Simulation summary

With DFT (r2SCAN), we obtain for Ca2GaO5B [Ima2] a bulk elastic modulus of 131 GPa.
Calculations on TaGa2CuN4 [Pmn21] with DFT (r2SCAN) yield a bulk elastic modulus of 174 GPa.
Calculations on ZnAu2Ti2 [I4/mmm] with DFT (r2SCAN) yield a bulk elastic modulus of 144 GPa.
With DFT (r2SCAN), we obtain for ZrInF7 [P21/c] a bulk elastic modulus of 55 GPa.
With DFT (r2SCAN), we obtain for Mo3Ge5 [P-4n2] a bulk elastic modulus of 169 GPa.
Calculations on Ga2Zn3Ni5 [C2/m] with DFT (r2SCAN) yield a bulk elastic modulus of 174 GPa.
With DFT (PBEsol), we obtain for LiCa2Ge3 [Pnnm] a bulk elastic modulus of 48 GPa.
With DFT (r2SCAN), we obtain for AlIr2O6 [P42/mnm] a bulk elastic modulus of 274 GPa.
With DFT (r2SCAN), we obtain for AlPtPa [F-43m] a bulk elastic modulus of 135 GPa.
Calculations on CdY5Si6Te18 [P321] with r2SCAN+rVV10 yield a bulk elastic modulus of 23 GPa.
Calculations on LaFe2P2 [I4/mmm] with DFT (r2SCAN) yield a bulk elastic modulus of 96 GPa.
With DFT (r2SCAN), we obtain for OsRu2MgGeSi3 [P-1] a bulk elastic modulus of 192 GPa.
Calculations on OsCuO4 [Cmmm] with DFT (r2SCAN) yield a bulk elastic modulus of 192 GPa.
Calculations on HfCu2O4 [I41/a] with r2SCAN+U yield a bulk elastic modulus of 220 GPa.
With DFT (r2SCAN), we obtain for elpasolite InNaRb2F6 a bulk elastic modulus of 45 GPa.
With DFT (r2SCAN), we obtain for Mn2GeS4 [I-4] a bulk elastic modulus of 39 GPa.
With r2SCAN+rVV10, we obtain for NiPdTe2Se2 [Pm] a bulk elastic modulus of 65 GPa.
Calculations on MoKN2 [C2/c] with r2SCAN+rVV10 yield a bulk elastic modulus of 51 GPa.
Calculations on Zn3Rh4W [P4/mmm] with DFT (r2SCAN) yield a bulk elastic modulus of 222 GPa.
With DFT (r2SCAN), we obtain for SnZrSr2O6 [P21/c] a bulk elastic modulus of 163 GPa.
Calculations on NiThBN [P4/nmm] with r2SCAN+rVV10 yield a bulk elastic modulus of 208 GPa.
With DFT (r2SCAN), we obtain for ZrGa3 [I4/mmm] a bulk elastic modulus of 109 GPa.
Calculations on HfBaGe2O7 [P21/c] with DFT (r2SCAN) yield a bulk elastic modulus of 64 GPa.
Calculations on Cu12Ni8CsTe4 [P4/mmm] with r2SCAN+rVV10 yield a bulk elastic modulus of 48 GPa.